First-principles data

crystal & system & functional & remark & energy change on moving a substitutional solute atom from bulk WSi$_{2}$ to the TaN fracture surface [eV] \\
\hline
P occupying W sites at the coincidence-lattice interface of tetragonal WSi$_{2}$(110) against Ta-terminated TaN(0001) (WC structure) & one solute atom per 0.71 nm², matched at 4:9 surface cells, rotated by 0.2°, TaN strained by 3.1% and 2.3% & r2SCAN & not checked against measurements; an idealized interface, with no sites tried inside the TaN; the host has moments that may be an artifact; the conductor would break within itself first & -7.15 \\